DFT results

crystal	space group	case	theory	remark	result
Ag3 Au3 Hg1 Mg2	#8	-	WC	doubtful: it includes the strain energy of another functional's geometry	ΔE_f -0.3 eV atom⁻¹
ε-indium monoselenide	#187	substitutional Au impurity at the In site (Au_In) (site 2 of 2), 1/16 substitution	PBEsol	doubtful: it includes the strain energy of another functional's geometry	substitution energy E_sub 1.7 eV
Bi1 Se6 Sn5	#12	(010) face, 6.2 Å slab	HSE06	doubtful: it includes the strain energy of another functional's geometry	E_surf 0.4 J/m2
Al2 Ga2 In1 Sb5	#8	-	PBEsol	-	effective mass of electrons 0.03 m_0
Hf1 S4 Sb1	#12	-	LDA	doubtful: it includes the strain energy of another functional's geometry	ΔE_f -0.9 eV atom⁻¹
Ag1 Pd2 Y4	#166	(10-11) face, 4.2 Å slab	BLYP	doubtful: it includes the strain energy of another functional's geometry	E_surf 0.8 J/m2
Cr1 Ir4	-	(110) slab, ≈8-Å-thick layer, film plane {210} in the underlying cubic frame, outermost Ir exchanged for Co	HSE06	-	net spin moment 1.0 Bohr magnetons per atom
ScTiN	Pnma	(100) surface, 5.3 Å film	PBEsol	-	calculated energy band gap 0.0 eV
P2 S1 Sc4 Se1	#15	-	HSE06	-	calculated energy band gap 0.0 eV
Ga1 Ni2 Sc4 Zn1	#166	substitutional Pt impurity at the Ni site (Pt_Ni), 1/8 substitution	PBEsol	-	substitution energy E_sub -1.6 eV
Y5TiN6	C2/m	(010) surface, 5.0 Å film	PBEsol	-	D(E) averaged from about 0.2 eV below to about 0.2 eV above E_F 0.292 states/eV per atom
Ge4Sn3Si3C6	Cm	-	r2SCAN	-	average distance between Si and its 2 nearest neighbours 1.949 angstrom; average distance between Sn and its 2 nearest neighbours 2.219 angstrom
Ca4 F1 H7	#215	-	RPA@r2SCAN	-	formation energy referenced to the Fm-3m phases of CaF2 and CaH2 1.324 meV/atom
CoSn8	P-62m	-	PBEsol	-	B_0 55 GPa
Ba1 In1 P1	-	(100) slab, thickness: approx. 8 Å, indexing: ordered cell, substitution: Ca for outermost Ba	HSE06	-	work function Φ 4.0 eV
Al3 Ir2 Pd1 Zr3	#189	-	LAK	-	D(E) averaged from about 0.4 eV below to about 0.4 eV above E_F 0.400 states/eV per atom
Rh3 Ti1	#221	substitutional Lu impurity at the Ti site (Lu_Ti), Lu doping level: 12.5%	r2SCAN	-	D(E) averaged from about 0.4 eV below to about 0.4 eV above E_F 0.856 states/eV per atom
MoPd3	R-3m	(10-10) surface, 7.9 Å film	PET-MAD-S 1.6 (machine-learned potential)	-	E_surf 2.0 J/m2
Ag1 Ba1 S1 Se2 Y1	#63	-	PBEsol	-	ΔE_f -1.6 eV atom⁻¹
C2 Nb1 Ta1	#160	(11-20) face, 9.3 Å slab	HSE06	-	calculated energy band gap 0.0 eV
Pt3 Te8	#148	-	HSE06	doubtful: it includes the strain energy of another functional's geometry	ΔE_f -0.3 eV atom⁻¹
Ca2 Mg3 Y1	#123	substitutional Zn impurity at the Mg site (Zn_Mg) (14-fold site), 1/12 substitution	r2SCAN	-	unit cell dimension a 3.844 angstrom; cell length c 11.99 angstrom; average distance from the dopant site to its 14 nearest neighbors 3.521 angstrom; relative change in volume per atom -1.869 %
Co2 Ge1 La1 Sc1 Si1	#44	-	MACE-MPA-0 (machine-learned potential)	doubtful: it relaxed to a cell whose proportions differ from the given one's by over 8%	transverse elastic wave velocity in the polycrystal 2.530 km/s; elastic Debye temperature θ_D 318.2 K
mitrofanovite Pt3Te4	R-3m	Se substituting for Te (site 2 of 2), 1 in 16	HSE06+D3(BJ)	-	D(E) averaged from about 0.4 eV below to about 0.4 eV above E_F 0.267 states/eV per atom